[PBEsol] AgAlSiSe4 in I-4: Debye characteristic temperature from elastic data = 240.6 K
[MS-B86bl] CaAg₂GeF₈ in No. 65, (010) face, 3.8 Å slab: electron affinity χ = 3.70 eV
[HSE06+D3] PdP₂S₆ in No. 5, 2D sheet, 3L: electron affinity χ = 5.30 eV
[PBEsol] CdGeAs₂ in No. 8: cell parameter a = 7.227 Å, unit cell dimension b = 4.180 Å, cell parameter along the c axis = 7.196 Å, density = 5.429 g/cm3, average nearest-neighbor distance ⟨d_NN⟩ = 2.473 Å, average distance from As to its 4 nearest neighbors = 2.553 Å; vs measured: CdGeAs2 (I-42d): density 5.6 g/cm³ (crystalline state)
[HSE06] Y₂FePt₃Si₄ in No. 21, Ga substituting for Si (Ga_Si) (site 1 of 3), 1/12 substitution: substitution energy = 0.10 eV
[r²SCAN+SOC] Zr₂Ti₃Ir in No. 166: N(E) within ~0.4 eV of E_F = 1.086 states/eV per atom
[r²SCAN+D3(BJ)] ordered Ga₀.₅Al₁.₅BAs₃ in No. 156, C substituting for As (C_As) (site 6 of 6), 1/18 substitution: substitution energy = 1.33 eV
[r2SCAN] SrLaNiO₄ in No. 107, (100) face, 9.5 Å slab: work function Φ = 3.78 eV
[EAM (force field)] Ti₃TaW₄ in No. 35, (100) face, 6.3 Å slab: surface energy = 2.32 J/m^2
[PET-OMat-S (machine-learned potential)] PtPd₅Ag₄ in No. 123, Li substituting for Pd (Li_Pd) (site 1 of 3), 1/20 substitution: substitution energy = -1.00 eV
[SevenNet-0 (machine-learned potential)] LaSbO4 in I41/a: volume per atom = 14.7 Å³/atom
[r2SCAN] ordered Ge₀.₅Sn₁.₅SiC in No. 1: ΔH_f = 0.43 eV atom⁻¹
[r²SCAN+D3(BJ)] RuCuZn₂ in No. 166, (11-20) face, 13.4 Å slab: N(E) within ~0.2 eV of E_F = 0.541 states/eV per atom
[PBEsol] Mg₂Ag₂In, slab model of the (100) surface, thickness: approx. 8 Å, indexing: ordered cell, substitution: Au for outermost Ag: N(E) within ~0.2 eV of E_F = 0.388 states/eV per atom
[mBEEF] ordered Mg₀.₄Cd₀.₄Hg₀.₂Te in No. 8, I substituting for Te (I_Te) (next to 2 Hg and 2 Mg), 1/15 substitution (remark: doubtful: it includes the strain energy of another functional's geometry): substitution energy = 0.62 eV
[r²SCAN+D3(BJ)-ATM] CaMg6VO8 in P4/mmm, neutral Mg vacancy (site 1 of 3), 32-atom cell: net magnetic moment of the simulation cell (spin only) = 4 μ_B, highest spin magnetic moment among all atomic sites = 1.668 μ_B
[optB88-vdW] BaAgI₃ in No. 12, (001) face, 20.3 Å slab (remark: doubtful: it includes the strain energy of another functional's geometry): surface energy = 0.27 J/m^2
[HISS] MnNi₂Al₄ in No. 166, Ag substituting for Ni (Ag_Ni), 1/8 substitution: highest spin magnetic moment among all atomic sites = 3.889 μ_B
[r2SCAN] Rb₂TlInO₄ in No. 10, neutral Rb vacancy defect (Vac_Rb) (site 2 of 2), supercell of 32 atoms: average nearest-neighbor outward relaxation at the defect site = 0.060 Å, largest atomic shift in the host crystal = 0.144 Å
[HSE06] LiHZnCO4 in Pmn21, S substituting for O (site 3 of 4), 1 in 16: calculated largest E_g near the Fermi energy = 5.043 eV, calculated HOMO-LUMO gap = 5.043 eV
[PBEsol] LaPtPdIn in No. 187: bulk elastic modulus = 105 GPa
[HSE06] Pb₂FeNbO₆ in No. 38, neutral Pb vacancy defect (Vac_Pb), supercell of 30 atoms (remark: not the ground state; doubtful: the run may have ended in a false, metastable or unconverged electronic or spin state): N(E) within ~0.4 eV of E_F = 0.044 states/eV per atom, DOS spin polarization near E_F = 83.97 %, net magnetic moment of the simulation cell (spin only) = 13 μ_B, highest spin magnetic moment among all atomic sites = 3.830 μ_B
[LDA] ZrTiSn in No. 189: N(E) within ~0.4 eV of E_F = 0.831 states/eV per atom
[r2SCAN] HfV₂SnS₈ in No. 6, 2D sheet, 2L: total magnetic moment per atom = 0.17 μB per atom
[r2SCAN] V₃Al in No. 65, neutral Al vacancy defect (Va_Al), 36-atom cell, Al-rich growth conditions: formation energy = 2.11 eV
[HSE06+D3] LiScI4 in C2/m, sheet, 1 layer: electron affinity χ = 4.12 eV
[MS-PBEl] Ta₂CrRu in No. 225, neutral Ru vacancy defect (Vac_Ru), supercell of 32 atoms: N(E) within ~0.4 eV of E_F = 0.453 states/eV per atom
[r²SCAN+rVV10] FeAlF₆ in No. 148: highest spin magnetic moment among all atomic sites = 4.220 μ_B
[r2SCAN] Hf3Ta4TiSi4 in Amm2: N(E) within ~0.4 eV of E_F = 0.501 states/eV per atom, isotropic shear modulus μ (Hill approximation) = 130.5 GPa, polycrystalline Young's modulus (Hill) = 316.3 GPa, E_mix (ref. TaTiSi and HfTaSi, both P4/mbm) = 5.690 meV/atom, Hill-averaged Poisson ratio = 0.212, polycrystalline longitudinal elastic wave velocity v_l = 5.521 km/s
[r2SCAN] Ca₃La₄ in No. 139, (101) face, 3.7 Å slab (remark: doubtful: the cells may differ in a second way, such as a distortion that only some of them made, so their differences needn't come from the stated change): work function Φ = 2.85 eV
[HSE06] ordered Sn₀.₅Ge₀.₅Se₀.₅Te₀.₅ in No. 9: calculated direct band gap = 0.300 eV
[SOGGA] VCrIrSi in No. 216, In substituting for Si (In_Si), doped with 12.5% indium: N(E) within ~0.4 eV of E_F = 0.599 states/eV per atom